First-principles data

HSE06 gives an aluminum-on-zinc substitution in ZnMg5 (Pmmm) (substitution level 1/12) a density of states N(E) averaged over approximately EF ± 0.4 eV of 0.336 states/eV per atom.
r2SCAN predicts that the tribarium tungstate(010) surface (C2/m) (9.1 Å slab) has a valence band maximum below the vacuum level of 4.99 eV.